Simulation summary

Q: What does LDA give for rhombohedral MoTa₂HfC₄ in R3m, No. 160?
A: The energy of formation is -0.65 eV/atom.

Measurements on ZnSe (F-43m) find a formation enthalpy of -164.5 kJ/mol (α, 298.15 K, vapour pressure).
Task: estimate the rSCAN result for ZnSe (zinc selenide) (remark: doubtful: it includes the strain energy of another functional's geometry).
Answer: energy of formation -0.84 eV/atom

Task: estimate the PBE+U result for monoclinic MnLi₂C₂O₆ in P2₁/c, No. 14.
Answer: energy of formation -2.11 eV/atom

Task: estimate the SevenNet-l3i5 (machine-learned potential) result for tetragonal Ag₂TmB₂C in I4/mmm, No. 139.
Answer: energy of formation -0.04 eV/atom

Task: estimate the PBE result for monoclinic Al₅CuRu₂IrCo in Pm, No. 6 (remark: doubtful: it includes the strain energy of another functional's geometry).
Answer: energy of formation -0.63 eV/atom

Experiment gives NaSb (monoclinic, P21/c) a formation enthalpy of -15.8 kcal/mol (298 K).
Q: What does PET-OMat-S (machine-learned potential) give for NaSb in P4/mmm?
A: The energy of formation is -0.31 eV/atom.

Task: estimate the BLYP result for tetragonal Co₆PtFe in P4/mmm, No. 123 (remark: doubtful: it includes the strain energy of another functional's geometry).
Answer: energy of formation 0.06 eV/atom

Q: What does PBE give for BaPtGe in P-6m2?
A: The energy of formation is -0.75 eV/atom.